Computed values

Calculations on In₂AlTe₄ (I-42m, #121) with LDA yield a DOS within ~0.4 eV of E_F of 0.271 states/eV per atom. Calculations on silicon on the nitrogen site (site 1 of 7) in Ga₆AlN₇ (R3m, #160) (doped with 4.76% silicon) with HSE12 (remark: doubtful: the k-mesh, or the interpolation on it, may be too coarse) yield a net magnetic moment of the simulation cell (spin only) of 0.000 μB and a largest on-site spin moment of 0.000 μB. Calculations on Ti₅NbCo₆ (Immm, #71) with r2SCAN yield a volume of 12.9 Å³ per atom. With LDA, we obtain for Ba₄SrCaO₆ (C2/m, #12) a bulk modulus of 91 GPa. Calculations on a neutral titanium-site vacancy in CsCl-type BeTi (64 atoms/cell) with LDA yield a calculated occupied-unoccupied gap of 0.000 eV. Calculations on a neutral indium-on-ytterbium antisite in C15b-type YbCu₄In (24-atom cell, chemical potentials of the pure elements) with HSE06 (remark: doubtful: it includes the strain energy of another functional's geometry) yield an energy of formation of 0.85 eV. With PBEsol, we obtain for arsenic on the silicon site in Mg₂SiO₄ (Cmc2₁, #36) (on 1 of 6 sublattice sites) a net magnetic moment of the simulation cell (spin only) of 0.981 μB and a largest on-site spin moment of 0.197 μB. Calculations on W substituting for Pu in PuNi2Si2 (I4/mmm) (1 in 8) with PBEsol yield a DOS within ~0.4 eV of E_F of 1.524 states/eV per atom, a spin polarisation of the electronic states near the Fermi level of 6.93 %, a net magnetic moment of the simulation cell (spin only) of 6.468 μB and a largest on-site spin moment of 4.670 μB. Calculations on a neutral oxygen-site vacancy (6-fold site) in Ba₂LaNbO₆ (I4/m, #87) (40 atoms/cell) with HSE06 (remark: doubtful) yield a net magnetic moment of the simulation cell (spin only) of 2 μB. With MACE-MPA-0 (machine-learned potential), we obtain for Co₄Pt₅Ni (P4/mmm, #123) an elastic stiffness coefficient c44 of 127.7 GPa, a Poisson's ratio (Voigt–Reuss–Hill average) of 0.306, a longitudinal sound speed in the polycrystalline material of 4.854 km/s, a shear sound speed (polycrystalline) of 2.564 km/s and a θ_D from the mean sound velocity of 358.3 K. With HSE06+D3, we obtain for a sheet of RuSe2 (C2/m) (3 layers) a mean nearest-neighbour distance of 2.389 Å, a z_max − z_min of the atomic positions of 15.37 Å and a mean spacing of neighbouring layers of 6.035 Å. Calculations on ordered Cs₀.₅K₀.₅TlSe₂ (I422, #97) with LDA yield a shear sound speed (polycrystalline) of 1.431 km/s and a θ_D from the mean sound velocity of 153.4 K. Calculations on a neutral platinum-site vacancy in PtAgCu₃ (I4mm, #107) (45-atom cell, chemical potentials of the pure elements) with HSE06 (remark: doubtful: it includes the strain energy of another functional's geometry) yield an energy of formation of 1.49 eV. With PBEsol, we obtain for Ta3WAs4 (Cc) a DOS within ~0.4 eV of E_F of 0.417 states/eV per atom and an alloy formation enthalpy from the Pnma parent compounds WAs and TaAs of -5.814 meV/atom. With r2SCAN, we obtain for a neutral F interstitial in Sr2AgAuO4 (C2/m) (24-atom cell, from the pure elements) an energy of formation of -1.37 eV. With MVS, we obtain for Sb substituting for S in BaAg2SiSTe3 (P1) (1 in 4) a calculated maximum gap around the Fermi energy of 0.580 eV and a calculated occupied-unoccupied gap of 0.000 eV.